With LAK on r²SCAN geometries, we obtain for an O atom (bonded to 2 In and 1 Ga; 3.99 Å from the defect) at an O vacancy (charge 0; the missing O was bonded to 1 Ga and 3 Zn; nearest metals Ga at 1.5 Å, Zn at 1.5 Å, Zn at 2.6 Å, Zn at 2.7 Å and Ga at 3.6 Å) in amorphous InGaZnO4 (remark: such values missed their lab check; a learned potential made the glass) a nuclear quadrupole coupling constant C_Q of ¹⁷O of 5.07 MHz. Calculations on the band of the antisymmetric Si-Cl stretch of Cl bonded to Si (mixed with the skeletal bend at Si bonded to C, two Cl and O; one mode per cell) at the reacting site after the step O-H* + Si(nPr)Cl3 → O-Si(nPr)Cl2* + HCl on OH-terminated α-cristobalite SiO2(101) with 4.9 single Si-OH groups per nm² (supercell cross-section 1.6 nm²) with GGA-PBEsol (remark: not checked against measurements; the product may have lower forms) yield a surface-normal component of the infrared intensity per cell of 3.8 km/mol.